compound  system  method  remark  interatomic distance between bonded S and H atoms [Å]  length of the shortest bond from sulfur to surface gallium [Å]  max. S-Ga bond length (adsorbate-substrate) [Å]  z − z(top heavy atom of the adsorbate-free surface) [Å]
adsorbate-free β-Ga₂O₃(010)  S atom (in SH; bonded to H, and to 2 Ga of the surface) of reacted H2S (split into SH (on Ga) and H (on O)), adsorption density 0.73 nm⁻²  r²SCAN+rVV10  the surface is metastable, as it has a lower form; other products may be lower  1.35  2.34  2.41  1.6